Cd$_{2}$GeSe$_{4}$ (I-42m, no. 121); PBEsol (remark: doubtful); direction-averaged hole mass m$_{h}$ (harmonic mean) 0.297 m₀
TiCo$_{2}$Sn (P4/mmm, no. 123), (001) in-plane biaxial strain of +1%; MACE-MPA-0 (machine-learned potential); strain energy E$_{s}$ 2.305 meV atom⁻¹; average in-plane stress (tensile positive) 2.613 GPa
Sc$_{2}$Zn$_{5}$Hg (Amm2, no. 38); MACE-MPA-0 (machine-learned potential); formation energy from the elements -0.29 eV/atom
Cr$_{2}$NbVO$_{8}$ (P2/m, no. 10), lattice fixed to that of Ti$_{2}$NbVO$_{8}$; HSE06; theoretical bandgap energy 0.00 eV